Calculated properties

Within r2SCAN with HSE06 band edges, Li_{i} in LiAsSe2 in Cc (growth conditions giving the lowest defect formation energy) is found to have an energy of defect formation with the Fermi level at the gap centre of 0.54 eV.

Ba2Sr6Ca3(01-12) surface in R-3m (top layer Ca, then Sr) was studied in DFT (r2SCAN), where its shift of the outer Ca atoms toward the vacuum, relative to the slab midplane equals -0.42 angstrom.

Within r2SCAN with HSE06 band edges, Li_{Ca} in triclinic CaGe2O5 (remark: further charges may be stable) is found to have a no. of unpaired electrons for defect charge 0 of 1 and a no. of unpaired electrons for defect charge -1 of 0.00.

The (001) surface of Bi2Te2O5(TeO3)2 in P21/c (ending in O over half a plane of Te4O2 and O) was studied in DFT (r2SCAN), where its surface energy σ equals 0.24 J m⁻².